Simulation summary

Task: estimate the RPBE//rev-vdW-DF2 result for dissociation of adsorbed CNH₂ into CNH* and H* on Al-terminated Al₃Ta(110) (remark: not checked against measurements).
Answer: reaction energy with each species adsorbed separately 0.38 eV

Q: What does rev-vdW-DF2 give for the reaction Ir(EtCp)(cod)* → Ir(cyclo[C(CHCH3)CHCHCHCH])(cod)* + H* on Si-terminated IrSi(011) (axes b < a < c) (cod: 1,5-cyclooctadiene) (remark: this method puts whole depositions too far uphill)?
A: The reaction energy with each species adsorbed separately is -1.13 eV.

Task: estimate the rev-vdW-DF2 result for the reaction CH2C* → CHC* + H* on Ni/Si-terminated NiSi(111) (remark: not checked against measurements).
Answer: reaction energy with each species adsorbed separately 0.51 eV

Task: estimate the optB88-vdW//rev-vdW-DF2 result for the decomposition CH₃C* → CH₂C* + H* over Ni-terminated δ-Ni₂Si(100), indexed with b < a < c (remark: not checked against measurements).
Answer: reaction energy with each species adsorbed separately 0.08 eV

Q: What does r2SCAN+rVV10//rev-vdW-DF2 give for the surface dissociation step CH₃CH* + * → CH₃C* + H* on Co/Si-terminated CoSi₂(110) (remark: not checked against measurements)?
A: The reaction energy with each species adsorbed separately is 0.20 eV.

Q: What does r2SCAN+rVV10 give for the reaction OH* + aniline → NHPh* + H2O on amorphous Ta₂O₅ film surface with an areal OH density of 4.7/nm² (simulation cell cross-section 1.27 nm²) (remark: not checked against measurements; one patch of a glass that a learned potential made; the slab has a lower form)?
A: The reaction energy from the separated reactants to the adsorbed products is -0.42 eV, the ΔE_r for non-interacting reactants going to non-interacting products is 0.22 eV and the gaseous product desorption energy is 0.64 eV.

Q: What does optB88-vdW//r2SCAN+rVV10 give for the reaction BuCHCH2 → C6H11* + H* (by C-H scission, on the surface's metal atoms; BuCHCH2 = 1-hexene) on pristine (100) surface of TiN (simulation cell cross-section 1.16 nm²) (remark: not checked against measurements)?
A: The reaction energy from the separated reactants to the adsorbed products is -0.34 eV.

Q: What does optB88-vdW//rev-vdW-DF2 give for H loss from adsorbed CH₃C(CH₂)CH₃ to give CH₃C(CH₂)CH₂* and H* on β-Mo₂N(001) with Mo/N termination (remark: not checked against measurements)?
A: The reaction energy with each species adsorbed separately is -0.34 eV.

Task: estimate the HSE06-D3(BJ)//r2SCAN+rVV10 result for the etch step (*Si)SiCl3 + Cl(g) → *Si• + SiCl4(g) (Cl• breaking the last Si-Si back bond; once the site has reacted with 2 HCl) on Si(111), with one H on each top Si atom (1.15 nm² cell) (remark: not checked against measurements; without the halogen atom's spin-orbit coupling).
Answer: energy change of reaction, separated reactants to products after desorption -2.47 eV

Task: estimate the r2SCAN+rVV10 result for the reaction C2H5O* + H2O → EtOH + OH* at a full inhibitor layer of ethanol (bound by EtOH + OH* → C2H5O* + H2O; 3.4 per nm²) on amorphous SiO₂ film surface with an areal OH density of 4.1/nm² (simulation cell cross-section 1.45 nm²) (remark: this method missed its lab check on layers' densities and losses; one patch of a glass that a learned potential made; the slab has a lower form).
Answer: reaction energy from the separated reactants to the adsorbed products -0.46 eV, ΔE_r for non-interacting reactants going to non-interacting products 0.12 eV and gaseous product desorption energy 0.59 eV

Q: What does ωB97M-V//r2SCAN+rVV10 give for the reaction Si-H* + Ge2H6 → Si-GeH2(GeH3)* + H2 on Si₀.₅Ge₀.₅(100)-(2×1) slab with one H adsorbed on each atom of the surface dimers (simulation cell cross-section 1.22 nm²) (remark: not checked against measurements; one random arrangement of the alloy)?
A: The reaction energy from the separated reactants to the adsorbed products is -0.54 eV, the ΔE_r for non-interacting reactants going to non-interacting products is -0.47 eV and the gaseous product desorption energy is 0.08 eV.

Q: What does rev-vdW-DF2 give for the elementary step N₂H₄* + * → NH₂NH* + H* on Mo(110) (remark: not checked against measurements)?
A: The reaction energy with each species adsorbed separately is -1.25 eV.